DFT results

PET-OMat-S (machine-learned potential) gives Ag₂NiSn [P4/nmm] a bulk modulus of 90 GPa.

PET-OMAD-S (machine-learned potential) predicts that Ga2AlSbAs2 [Cm] has a bulk modulus of 59 GPa.

PET-OMat-S (machine-learned potential) predicts that PdPtTe₂ [P2₁/m] has a bulk modulus of 46 GPa.

PBEsol predicts that RbKTc2O8 [I-4] has a bulk modulus of 21 GPa.

PBE gives B₄P₃N [P-43m] a bulk modulus of 186 GPa.

PET-OMat-S (machine-learned potential) predicts that MnCoPd₂ [Pmmm] has a bulk modulus of 130 GPa.

PBEsol gives KCuS₂ [Cmcm] a bulk modulus of 20 GPa.

MACE-MPA-0 (machine-learned potential) predicts that AlIn₃Ga₄Sb₈ [Cm] has a bulk modulus of 45 GPa.